A neutral Sn interstitial in SnPtS4 (space group P-3m1) (36-atom cell) was studied in DFT-LDA, where its net spin magnetic moment per cell equals 0.001 μ_B and its maximum atom-resolved spin moment equals 0.000 μ_B.

A neutral Be vacancy in BeZnS2 (space group I-42d) (32-atom cell) was studied in r2SCAN+rVV10 (remark: doubtful: the moment doesn't fit the electron count, so bands are partly filled on this k-mesh), where its net spin magnetic moment per cell equals 1.186 μ_B and its maximum atom-resolved spin moment equals 0.156 μ_B.

Within M06-SX, Sr substituting for K in RbKHgTe (space group F-43m) (1 in 8) (remark: doubtful) is found to have a net spin magnetic moment per cell of 1 μ_B.

Within DFT (r2SCAN), Ca_{Ta} (site 2 of 2) in hexagonal SrTa4O11 (space group P6_322) (sublattice concentration 1/8) is found to have a net spin magnetic moment per cell of 3 μ_B and a maximum atom-resolved spin moment of 0.505 μ_B.

Ir_{Mg} in ilmenite-type magnesium metatitanate (sublattice concentration 1/8) was studied in HLE16, where its net spin magnetic moment per cell equals 1 μ_B and its maximum atom-resolved spin moment equals 0.270 μ_B.

Within DFT-LDA, Cu_{Mg} (site 2 of 2) in triclinic Mg2Cd2HgS5 (space group P1) (sublattice concentration 1/6) (remark: doubtful) is found to have a net spin magnetic moment per cell of 0.140 μ_B and a maximum atom-resolved spin moment of 0.045 μ_B.

Neutral Ni_{I} in rhombohedral LiNi2IO6 (space group R3) (periodic cell with 40 atoms) was studied in DFT (PBEsol) (remark: doubtful: the moment doesn't fit the electron count, so bands are partly filled on this k-mesh), where its net spin magnetic moment per cell equals 5.417 μ_B and its maximum atom-resolved spin moment equals 1.067 μ_B.

Within DFT (r2SCAN), Pb_{In} in trigonal In2Ga4As3Sb3 (space group P31m) (sublattice concentration 1/6) (remark: doubtful) is found to have a net spin magnetic moment per cell of 0.500 μ_B and a maximum atom-resolved spin moment of 0.056 μ_B.

P substituting for S (site 3 of 3) in CdS (space group R3m) (1 in 12) was studied in PBEsol+SOC (remark: doubtful: the moment doesn't fit the electron count, so bands are partly filled on this k-mesh), where its net spin magnetic moment per cell equals 0.555 μ_B, its maximum atom-resolved spin moment equals 0.124 μ_B and its maximum magnitude of the site-projected orbital moment equals 0.002 μ_B.

Within vdW-DF-cx, Re_{Ga} in InGaO3 II (Re doping level: 12.5%) (remark: doubtful) is found to have a net spin magnetic moment per cell of 3.905 μ_B and a maximum atom-resolved spin moment of 2.768 μ_B.

Within DFT (PBEsol), Sn substituting for Sb in SrBeSbH (space group P3m1) (1 in 9) (remark: doubtful) is found to have a net spin magnetic moment per cell of 0.113 μ_B and a maximum atom-resolved spin moment of 0.019 μ_B.

Sn substituting for Mn in MnAl (space group Pm-3m) (1 in 16) was studied in hybrid DFT (HSE06) (remark: doubtful), where its net spin magnetic moment per cell equals 54.56 μ_B.

Within AK13, Ga substituting for P in CuPN2 (space group I-42d) (1 in 8) is found to have a net spin magnetic moment per cell of 2 μ_B and a maximum atom-resolved spin moment of 0.203 μ_B.

A neutral Ba vacancy in BaTiO3 (space group Amm2) (30-atom cell) was studied in DFT (r2SCAN), where its net spin magnetic moment per cell equals 2 μ_B and its maximum atom-resolved spin moment equals 0.404 μ_B.

Ni_{Zn} (site 2 of 2) in monoclinic MgZn3O4 (space group C2/m) (Ni doping level: 8.33%) was studied in DFT (r2SCAN), where its net spin magnetic moment per cell equals 2 μ_B and its maximum atom-resolved spin moment equals 1.677 μ_B.

Sn substituting for Bi in K4Na2AsBi (space group P-6m2) (1 in 4) was studied in r2SCAN+D3(BJ) (remark: doubtful: the moment doesn't fit the electron count, so bands are partly filled on this k-mesh), where its net spin magnetic moment per cell equals 1.141 μ_B and its maximum atom-resolved spin moment equals 0.429 μ_B.

Rh_{Pd} in tetragonal Ca2PdH4 (space group I4/mmm) (sublattice concentration 1/5) was studied in DFT (r2SCAN), where its net spin magnetic moment per cell equals 1.001 μ_B and its maximum atom-resolved spin moment equals 0.510 μ_B.

Neutral V_{As} (site 5 of 6) in trigonal GaAlAs2 (space group P3m1) (periodic cell with 48 atoms) was studied in DFT (PBEsol) (remark: doubtful: the moment doesn't fit the electron count, so bands are partly filled on this k-mesh), where its net spin magnetic moment per cell equals 0.777 μ_B and its maximum atom-resolved spin moment equals 0.056 μ_B.

Within DFT (r2SCAN), F_{O} (4-fold site) in trigonal RbFeS2O8 (space group P-3) (sublattice concentration 1/24) (remark: not the ground state) is found to have a net spin magnetic moment per cell of 14 μ_B and a maximum atom-resolved spin moment of 3.941 μ_B.

Within DFT (PBEsol), Cl_{Se} in a sheet of vanadium(IV) selenide (VSe2) (sublattice concentration 1/24) (remark: doubtful: the moment doesn't fit the electron count, so bands are partly filled on this k-mesh) is found to have a net spin magnetic moment per cell of 10.68 μ_B and a maximum atom-resolved spin moment of 0.832 μ_B.

Within DFT (r2SCAN), V substituting for Ge (site 1 of 2) in GeS2 (space group Fdd2) (1 in 12) (remark: doubtful: it relaxed to a cell whose proportions differ from the given one's by over 8%) is found to have a net spin magnetic moment per cell of 1 μ_B and a maximum atom-resolved spin moment of 0.941 μ_B.

Within N12, O substituting for F (3-fold site) in Na2CrF4 (space group P21/c) (1 in 16) is found to have a net spin magnetic moment per cell of 15 μ_B and a maximum atom-resolved spin moment of 3.644 μ_B.

Y_{Mg} in magnesium aluminum oxide spinel (space group Fd-3m) (sublattice concentration 1/8) was studied in TASK (remark: doubtful), where its net spin magnetic moment per cell equals 0.472 μ_B and its maximum atom-resolved spin moment equals 0.081 μ_B.

Zn_{In} in orthorhombic indium monobromide (InBr) (space group Cmcm) (sublattice concentration 1/12) was studied in DFT (PBEsol) (remark: doubtful), where its net spin magnetic moment per cell equals 0.270 μ_B and its maximum atom-resolved spin moment equals 0.053 μ_B.